Compound & Symmetry & Functional & Result \\
\hline
CrNi2Pt & I-4m2 & r2SCAN & reflection dip wavelength λ$_{dip}$ 630 nm; R$_{min}$ at the reflectivity dip 62 % \\
orthorhombic MoCoIr$_{2}$ & Ama2, no. 40 & r2SCAN & cell volume per atom 13.7 Å^3/atom \\
orthorhombic MnAl & Pmma, no. 51 & r2SCAN & ε$_{2}$^inter(0.5 eV) 56; ε$_{2}$^inter(0.75 eV) 36; ε$_{2}$^inter(1 eV) 40; ε$_{2}$^inter(1.25 eV) 37; ε$_{2}$^inter(1.5 eV) 31; ε$_{2}$^inter(2 eV) 23 \\
hexagonal Cr$_{3}$GeC$_{2}$ & P6$_{3}$/mmc, no. 194 & r2SCAN & avg. Im ε$_{inter}$ for λ from 800 to 2500 nm 36 \\
orthorhombic MnCu$_{5}$Al$_{6}$ & Immm, no. 71 & r2SCAN & distance between the nearest copper and aluminum atoms 2.54 Å; distance between the nearest manganese and aluminum atoms 2.56 Å \\
monoclinic Zr$_{2}$Rh$_{4}$In$_{3}$ & C2/m, no. 12 & r2SCAN & occupation n_4d per Zr atom 2.9; occupied Zr 4d band center relative to the Fermi level -2.94 eV; occupation n_4d per Rh atom 8.4; occupied Rh 4d band center relative to the Fermi level -2.70 eV; occupation n_5s per In atom 1.1; occupied In 5s band center relative to the Fermi level -6.69 eV \\
monoclinic Ca$_{2}$(O$_{2}$)Cl$_{3}$ & C2/m, no. 12 & HSE06 & theoretical electronic band gap 3.60 eV \\
monoclinic K$_{2}$Pa$_{2}$NpSe$_{6}$ & C2/m, no. 12 & r2SCAN+rVV10 & distance between the nearest protactinium and selenium atoms 2.89 Å; distance between the nearest neptunium and selenium atoms 2.94 Å; distance between the nearest potassium and selenium atoms 3.30 Å \\
monoclinic WPd$_{2}$Pt$_{2}$ & C2/m, no. 12 & r2SCAN & heat of formation -0.21 eV per atom \\
monoclinic LaBrCl$_{2}$ & P2$_{1}$/m, no. 11 & r2SCAN+rVV10 & electron effective mass along a direction 2° from [101] 31 m₀; electron effective mass along [10$\bar{1}$] 43 m₀; effective electron mass in the b direction 47 m₀ \\
triclinic C$_{18}$H$_{18}$N$_{2}$O$_{8}$ & P$\bar{1}$, no. 2 & r2SCAN+rVV10 shifted to the HSE06 gap & static index of refraction (electronic only) 1.72; ion-clamped dielectric constant 2.96; RI at 589 nm 1.76; birefringence Δn at long wavelengths 0.311; birefringence (λ = 589 nm) 0.347; Abbe's number 27 \\
monoclinic SrY$_{2}$IrO$_{6}$ & P2$_{1}$/c, no. 14 & r2SCAN & effective electron mass in the b direction 15 m₀; effective mass of conduction electrons along a direction inclined 13° to the reciprocal lattice vector a* 20 m₀ \\
tetragonal CuAl$_{3}$As$_{2}$Se$_{2}$ & P$\bar{4}$m2, no. 115 & r2SCAN & incompressibility 74 GPa \\
KNaZrSe3 & C2/c & HSE06 & theoretical minimum direct energy gap 2.43 eV; theoretical fundamental gap including spin–orbit effects 2.19 eV \\
triclinic C$_{12}$H$_{6}$N$_{2}$S$_{3}$ & P$\bar{1}$, no. 2 & r2SCAN+rVV10 & ⟨V$_{Bader}$⟩(C) 10.0 Å³; ⟨V$_{Bader}$⟩(H) 6.5 Å³; ⟨V$_{Bader}$⟩(N) 15.7 Å³; ⟨V$_{Bader}$⟩(S) 26.3 Å³ \\
rhombohedral Tl$_{6}$MoO$_{12}$ & R$\bar{3}$, no. 148 & r2SCAN & occupation n_2p per O atom 4.9; occupied O 2p band center relative to the valence band maximum -2.07 eV \\
tetragonal HfPd$_{6}$Sb & P4/mmm, no. 123 & r2SCAN & Re(ε) at 633 nm 7.7; optical dielectric constant (imaginary part, 633 nm) 27 \\
FeAuZn6 & P4/mmm & r2SCAN & cell volume per atom 14.0 Å^3/atom \\
orthorhombic KNp$_{2}$Se$_{6}$ & Immm, no. 71 & r2SCAN+rVV10 & plasma frequency 0.88 eV; RMS Fermi velocity 1.53 ×10⁵ m/s; ρ$_{0}$ × λ 108 ×10⁻¹⁶ Ω m²; lowest Drude plasma frequency 0.14 eV; highest plasma frequency ω$_{p}$ in any direction 1.42 eV; resistivity scaling figure of merit ρλ for the best axis 42.3 ×10⁻¹⁶ Ω m² \\
MgCr2O7 & P21 & HSE06 & theoretical minimum direct energy gap 3.69 eV; theoretical fundamental gap including spin–orbit effects 3.67 eV \\
monoclinic Hg$_{3}$SbI$_{3}$ & Pm, no. 6 & r2SCAN+rVV10 & average net Bader charge per Hg atom 0.21 e; average net Bader charge per Sb atom 0.40 e; average net Bader charge per I atom -0.34 e \\
cubic Sc$_{2}$HgTl & Fm$\bar{3}$m, no. 225 & r2SCAN & reflectance (λ = 450 nm) 53 %; reflectance (λ = 550 nm) 51 %; reflectance (λ = 633 nm) 51 %; reflectance (λ = 650 nm) 50 % \\
monoclinic CsCuMnSe$_{3}$ & P2$_{1}$/m, no. 11 & r2SCAN+rVV10 & N(E$_{F}$) 0.50 per eV per atom \\
fluorite-type LuH$_{2}$ & - & r2SCAN & plasma frequency 5.27 eV; RMS Fermi velocity 7.80 ×10⁵ m/s; ρ$_{0}$ × λ 13.9 ×10⁻¹⁶ Ω m² \\
Na2TlInCl6 & R3 & HSE06 & theoretical electronic band gap 4.35 eV \\
Mg4ZrN4 & P-1 & r2SCAN & hydrostatic pressure coefficient of the energy gap 16.3 meV/GPa; theoretical slope of E$_{g}$ versus the natural logarithm of volume -1.84 eV; theoretical slope of the minimum direct gap vs. ln(V/V$_{0}$) -2.47 eV; hydrostatic bulk modulus 113 GPa \\
tetragonal Li$_{2}$PaUN$_{4}$ & I$\bar{4}$m2, no. 119 & r2SCAN & net magnetization 0.12 μB/atom \\
triclinic Sr$_{3}$P$_{4}$O$_{13}$ & P$\bar{1}$, no. 2 & r2SCAN & elastic constant C$_{45}$ 6.0 GPa; elastic constant C$_{46}$ -3.5 GPa; elastic constant C$_{56}$ 2.2 GPa \\
rhombohedral Na$_{4}$Pa$_{3}$NpN$_{8}$ & R$\bar{3}$m, no. 166 & r2SCAN & local magnetic moment on Np 1.93 μB \\
monoclinic CaAg$_{2}$InCl$_{8}$ & P2/m, no. 10 & r2SCAN+rVV10 & cell volume per atom 25.1 Å^3/atom \\
orthorhombic CsTcF$_{5}$ & Imma, no. 74 & r2SCAN & net magnetization 0.00 μB/atom \\
orthorhombic NaBr$_{3}$ & Pnma, no. 62 & r2SCAN+rVV10 & electron m* (∥ c) 4.0 m₀; electron effective mass m$_{e}$* along the a direction 5.7 m₀; effective electron mass in the b direction 6.7 m₀ \\